| Compound | Space group | System | Functional | Remark | Smallest niobium–nitrogen separation at maximum stress between atoms that were neighbours at zero strain [Å] | Longest Nb-N distance at maximum stress among pairs that are neighbours in the undeformed lattice [Å] |
|---|---|---|---|---|---|---|
| niobium mononitride (NbN) | Fm-3m | under uniaxial tension along [210], all other stress components relaxed | DFT-r2SCAN | in r2SCAN the structure is unstable, or nearly so, even before it's strained | 2.19 | 2.26 |